Calculated properties

Within DFT-PBEsol, CsBiN (C2/m) is found to have a θ_D from the mean sound velocity of 102.9 K.

Within DFT-r2SCAN, Sc2Y (I4/mmm) is found to have a θ_D from the mean sound velocity of 201.3 K.

Within DFT-PBEsol, ScNbMoGa (P4mm) is found to have a θ_D from the mean sound velocity of 352.5 K.

Within PET-OMAD-S (machine-learned potential), In3GaAl2As6 (Pmm2) is found to have a θ_D from the mean sound velocity of 270.8 K.

Within DFT-r2SCAN, Sr4HfGe3O12 (P-1) is found to have a θ_D from the mean sound velocity of 611.0 K.

Within DFT-HSE06, Y2Co3Ge (R-3m) is found to have a θ_D from the mean sound velocity of 333.6 K.

Within DFT-HSE06, YAgP (P-6m2) is found to have a θ_D from the mean sound velocity of 296.6 K.

Within DFT-PBEsol, Sr2MnO2F2 (I4/mmm) (remark: not the ground state) is found to have a θ_D from the mean sound velocity of 455.8 K.

Within DFT-PBEsol, La2AlIn3Te6 (Cm) is found to have a θ_D from the mean sound velocity of 153.7 K.

Within DFT-PBEsol, Mg2AlGa3O8 (R-3m) is found to have a θ_D from the mean sound velocity of 635.0 K.

Within DFT-PBEsol, TiSiP2 (Pm) is found to have a θ_D from the mean sound velocity of 640.0 K.

TaTiB4 (Pmma) (superlattice, 2/2 stacking) was studied in DFT-PBEsol, where its θ_D from the mean sound velocity equals 867.0 K.